Q: What does r2SCAN+rVV10 give for Th₂HfSe₆ (space group P3̄1m)?
A: The E_f is -1.75 eV atom⁻¹.

Q: What does r2SCAN+rVV10 give for Tl₂Sn₂S₅ (space group C2/c)?
A: The mass per unit volume is 5.72 g/cm^3, the E_hull (compound itself excluded from the hull) is 9 meV atom⁻¹ and the cohesion energy is 3.49 eV atom⁻¹.
Experiment gives Tl2Sn2S5 (C2/c) a density of 5.73 g/cm³ (monoclinic, calculated from lattice parameters, X-ray).

Task: estimate the r2SCAN result for NaLaMgTeO₆ (space group Pc).
Answer: mass per unit volume 5.66 g/cm^3, E_hull (compound itself excluded from the hull) 9 meV atom⁻¹ and cohesion energy 5.01 eV atom⁻¹

Q: What does r2SCAN give for YbWO4 (space group Pbcn)?
A: The net magnetic moment μ is 0.00 μB/atom.

Q: What does r2SCAN give for Ca₃Cd(O₂)₄ (space group P2)?
A: The E_f is -1.76 eV atom⁻¹.

Task: estimate the r2SCAN result for a (011)-oriented Y₂RuIr surface (space group Pmma).
Answer: surface energy σ 1.39 J m-2

Task: estimate the r2SCAN result for Sc₂TeSe₂ (space group Immm).
Answer: high-frequency dielectric constant ε∞ (r2SCAN) 9.80

Task: estimate the RPBE result for Fe₄BAs₂ (space group I4/mcm) (compare: mixture).
Answer: Eg (RPBE) 0.00 eV

Task: estimate the HSE06 result for SrCaCuScO₃S (space group P4/nmm).
Answer: computed direct gap Eg^dir 2.94 eV and computed E_gap with SO coupling 2.93 eV

Q: What does r2SCAN give for Mg₁₀V₂O₁₃ (space group P1̄)?
A: The largest atom-resolved magnetic moment is 1.46 μ_B, the net magnetization is 0.00 T and the magnetic energy difference ΔE = E_other − EFM (lowest-energy other order) is -46 meV per magnetic atom.

Task: estimate the HSE06+D3 result for AlGeSe (space group R3̄m).
Answer: computed direct gap Eg^dir 1.55 eV, computed E_gap with SO coupling 1.17 eV, mass per unit volume 4.23 g/cm^3 and E_hull (compound itself excluded from the hull) 15 meV atom⁻¹

Task: estimate the r2SCAN result for a (132)-oriented Zr₃AlGe₂Si₃ surface (space group Cmcm).
Answer: surface energy σ 1.65 J m-2

Q: What does r2SCAN+rVV10 give for NaPb₂BiSe₂S₂ (space group R3̄m)?
A: The shear modulus of elasticity is 24 GPa and the Young's modulus is 61 GPa.

Q: What does HSE06 give for NdTiO₃Cl (space group C2/m)?
A: The volume is 15.9 Å³/atom.

Task: estimate the G0W0@r2SCAN result for CsTa(PO4)2 (space group P-3).
Answer: computed G₀W₀ quasiparticle band gap 6.75 eV

Task: estimate the r2SCAN result for a neutral vacancy on the O sublattice in Ba₂PbTiO₆ (space group Fm3̄m).
Answer: change in net spin moment caused by a single vacancy 0.00 μ_B

Task: estimate the HSE06 result for Ge₇Se₃ (space group Amm2).
Answer: computed bandgap energy 0.00 eV

Task: estimate the r2SCAN result for lithiated spinel LiTiO₂.
Answer: E_f -2.83 eV atom⁻¹

Task: estimate the r2SCAN result for Ca₁₅Eu(O₂)₁₆ (space group C2) (remark: the magnetic order is undecided).
Answer: largest atom-resolved magnetic moment 6.70 μ_B, net magnetization 0.14 T and magnetic energy difference ΔE = E_other − EFM (lowest-energy other order) 0.0 meV per magnetic atom

Task: estimate the band alignment (HSE06, as a correction to r2SCAN) result for a (210)-oriented α-Y₂TiO₅ surface (against: GaAs).
Answer: HSE06 conduction band offset relative to GaAs 1.82 eV, HSE06 valence band offset (hole barrier) from GaAs 2.01 eV and barrier height min(Φe, Φh) from GaAs at the HSE06 level 1.82 eV

Q: What does r2SCAN+rVV10 give for ordered RuTe₁.₆₂₅S₀.₃₇₅ (space group R3)?
A: The net magnetic moment μ is 0.00 μB/atom.

Task: estimate the r2SCAN result for YGaS₂ (space group R3̄m).
Answer: E_f -1.52 eV atom⁻¹

Q: What does r2SCAN give for Sn(PO₄)(OH)·H₂O (space group P2₁/c)?
A: The self-trapping energy for holes is 1.35 eV, the ε_STH − ε_VBM is 2.97 eV and the depth of the small hole polaron state localised on oxygen is 2.97 eV.

Q: What does r2SCAN give for NaSrZnSiC₆ (space group P3m1)?
A: The E_f is -0.16 eV atom⁻¹.